DFT results

| Formula | System | Method | Remark | Result |
|---|---|---|---|---|
| methylated amorphous SiO₂ with 2.8 Si-CH₃/nm² and 1.4 OH/nm² (model of SiOCH) | tricarbonyl(trimethylenemethane)ruthenium adsorbed on a full inhibitor layer of pivalic acid (bound by tBuCOOH + OH* → C5H9O2* + H2O; 0.7 per nm²), surface cell area 1.45 nm² | transition-state theory on ωB97M-V//r²SCAN+rVV10 | not checked against measurements; one patch of a glass that a learned potential made; the slab may have a lower form; with estimated vibrations | common logarithm of k_des in s⁻¹ for the molecularly adsorbed species leaving intact at 150 °C 11.9; common logarithm of k_des in s⁻¹ for the molecularly adsorbed species leaving intact at 250 °C 13.0 |
| Ru(0001) (clean surface) | tetrakis(dimethylamido)hafnium adsorbed on a full inhibitor layer of benzaldehyde (bound by benzaldehyde → C7H5O* + ½ H2; 2.5 per nm²), less one molecule per cell,, surface cell area 1.57 nm² | transition-state theory on optB88-vdW//r²SCAN+rVV10 | not checked against measurements; the inhibitors move aside, over an unknown barrier; with estimated vibrations | common logarithm of k_des in s⁻¹ for the molecularly adsorbed species leaving intact at 150 °C 10.4; common logarithm of k_des in s⁻¹ for the molecularly adsorbed species leaving intact at 250 °C 13.0 |
| non-crystalline HfO₂ with 6.7 surface OH groups per square nanometer | methoxo(methyl)bis(methylcyclopentadienyl)hafnium adsorbed on a full inhibitor layer of bis(dimethylamino)dimethylsilane (bound by SiMe2(NMe2)2 + H* → SiC4H12N* + C2H7N; 1.7 per nm²), surface cell area 1.19 nm² | transition-state theory on ωB97M-V//r²SCAN+rVV10 | not checked against measurements; one patch of a glass that a learned potential made; with estimated vibrations | common logarithm of k_des in s⁻¹ for the molecularly adsorbed species leaving intact at 150 °C 9.9; common logarithm of k_des in s⁻¹ for the molecularly adsorbed species leaving intact at 250 °C 11.6; common logarithm of k_des in s⁻¹ for the molecularly adsorbed species leaving intact at 350 °C 12.7 |
| Cu(111) (clean surface) | HfI4 adsorbed on a full inhibitor layer of ethanol (bound by EtOH → C2H5O* + ½ H2; 4.7 per nm²), surface cell area 1.48 nm² | transition-state theory on optB88-vdW//r²SCAN+rVV10 | not checked against measurements; with estimated vibrations | common logarithm of k_des in s⁻¹ for the molecularly adsorbed species leaving intact at 150 °C 11.7; common logarithm of k_des in s⁻¹ for the molecularly adsorbed species leaving intact at 250 °C 12.9 |
| amorphous Al2O3 with 7.2 OH per nm² | MoO2Cl2 adsorbed on a full inhibitor layer of (diethylamino)trimethylsilane (bound by SiMe3(NEt2) + H* → SiC3H9* + C4H11N; 2.7 per nm²), 1.11 nm² cell | transition-state theory on r²SCAN+rVV10 | not checked against measurements; one patch of a glass that a learned potential made; the slab has a lower form; with estimated vibrations | common logarithm of k_des in s⁻¹ for the molecularly adsorbed species leaving intact at 250 °C 12.6 |
| Mo(110) (clean surface) | tricarbonyl(trimethylenemethane)ruthenium adsorbed on a full inhibitor layer of aniline (bound by aniline → C6H6N* + ½ H2; 2.6 per nm²), surface cell area 1.54 nm² | transition-state theory on optB88-vdW//r²SCAN+rVV10 | not checked against measurements; with estimated vibrations | common logarithm of k_des in s⁻¹ for the molecularly adsorbed species leaving intact at 150 °C 11.7; common logarithm of k_des in s⁻¹ for the molecularly adsorbed species leaving intact at 250 °C 12.8 |
| W(110) (clean surface) | tetrakis(dimethylamido)hafnium adsorbed on a full inhibitor layer of trimethoxy(propyl)silane (bound by Si(nPr)(OMe)3 → SiC5H13O2* + CH2O* + ½ H2; 2.0 per nm²), surface cell area 1.48 nm² | transition-state theory on rev-vdW-DF2//r²SCAN+rVV10 | not checked against measurements; the inhibitors move aside, over an unknown barrier; with estimated vibrations | common logarithm of k_des in s⁻¹ for the molecularly adsorbed species leaving intact at 150 °C 11.7 |
| clean TiN(100) | tricarbonyl(2,3-dimethylbutadiene)ruthenium adsorbed on a full inhibitor layer of butanethiol (bound by BuSH → C4H9S* + ½ H2; 5.6 per nm²), surface cell area 1.78 nm² | transition-state theory on optB88-vdW//r²SCAN+rVV10 | not checked against measurements; its electronic state is in doubt; the reference layer relaxed to a lower form; with estimated vibrations | common logarithm of k_des in s⁻¹ for the molecularly adsorbed species leaving intact at 150 °C 12.4 |
| a-Si₃N₄ surface bearing 4.3 NH₂ groups and 4.3 NH groups per nm² | H2O adsorbed on a full inhibitor layer of trichloro(propyl)silane (bound by Si(nPr)Cl3 + H* → SiC3H7Cl2* + HCl; 2.6 per nm²), surface cell area 1.16 nm² | transition-state theory on rev-vdW-DF2//r²SCAN+rVV10 | r2SCAN+rVV10 missed its lab check on layers' densities and losses; one patch of a glass that a learned potential made; the slab has a lower form | common logarithm of k_des in s⁻¹ for the molecularly adsorbed species leaving intact at 150 °C 12.7 |